DFT results

LAK on r²SCAN geometries run on heavily Zn-doped Si3Ge (P-4m2) with 2.08% substitution on the Si sublattice (7.5×10²⁰ cm⁻³), ordered (non-random) alloy, ordered array of neutral dopants, site adjacent to 2 Si and 2 Ge atoms, undoped-host r2SCAN cell, site point group C2v, SOC off (remark: not checked against measurements; another form is close in energy, and other methods may prefer it; its carriers are neither clearly free nor bound) finished: shift of the conduction band edge on doping (aligned at the host's cores) = 0.076 eV, spectral weight kept by the conduction band edge = 97 %, share of the conduction band edge on Zn = 1.0 %, spin splitting of the conduction band edge (minority minus majority) = 0.013 eV